DFT results

Σ5 [001](210) symmetrical tilt boundary in face-centered cubic copper / PBEsol + Landauer transport (remark: the same calculation in r2SCAN missed its lab check) / areal resistance 0.140 fΩ m² / R̄ 13.9 % / Landauer conductance per unit cross-sectional area 0.9976 ×10¹⁵ S/m²
Σ5 [001](310) symmetrical tilt boundary in face-centered cubic gold / r2SCAN + Landauer transport (remark: this method missed its lab check) / areal resistance 0.211 fΩ m² / R̄ 15.8 % / Landauer conductance per unit cross-sectional area 0.7482 ×10¹⁵ S/m²
Σ33 (225)[1-10] symmetric tilt grain boundary in CsCl-type RuAl / r2SCAN + Landauer transport (remark: this method missed its lab check on pure metals' clean boundaries; a lower structure may exist; may not be converged) / areal resistance 1.96 fΩ m² / R̄ 72.5 % / Landauer conductance per unit cross-sectional area 0.3702 ×10¹⁵ S/m²
bcc Ta(110) / C11b MoSi2(110) junction, bottom-to-top order, 7:3 surface-cell match, maximum strain 1.6%, 6° twist between close-packed rows of successive crystals / r2SCAN + Landauer transport (remark: this method missed its lab check on sharp joins of pure metals; an idealized interface; sensitive to the cell, as the crystal has few channels) / areal resistance 8.16 fΩ m² / average reflection probability R for electrons incident from the lower Ta side 95.4 % / mean reflection probability, electrons incident from upper MoSi2 33.0 % / Landauer conductance per unit cross-sectional area 0.07867 ×10¹⁵ S/m²